Mg2(BO3)(OH) in Pna21 by r2SCAN+rVV10 -> net magnetization 0.00 μB per atom
potassium manganate(VII) in Pnma, #62 by r2SCAN+rVV10 -> net magnetization 0.00 μB per atom
ZnZrN2 in P63mc by DFT-r2SCAN -> net magnetization 0.00 μB per atom
Cu2RuTe3 in R-3m, #166 by r2SCAN+rVV10 -> net magnetization 0.00 μB per atom
Mg2MoSe3 in P4/nmm, #129 by r2SCAN+rVV10 (remark: the magnetic order is undecided) -> net magnetization 0.03 μB per atom
scandium aluminate in R-3, #148 by DFT-r2SCAN -> net magnetization 0.00 μB per atom
ZrMo2O5 in P-1, #2 by DFT-r2SCAN -> net magnetization 0.00 μB per atom
In2AlO4 in P6_3/mmc, #194 by DFT-r2SCAN -> net magnetization 0.00 μB per atom
Pt2GaB2 in P-3m1, #164 by DFT-r2SCAN -> net magnetization 0.00 μB per atom
K2SnTe5 in I4/mcm, #140 by DFT-r2SCAN -> net magnetization 0.00 μB per atom
ordered Ta0.125Nb0.875Mn2Sn in Pmm2, #25 by DFT-r2SCAN -> net magnetization 1.46 μB per atom
YGe3N5 in C2, #5 by DFT-r2SCAN -> net magnetization 0.00 μB per atom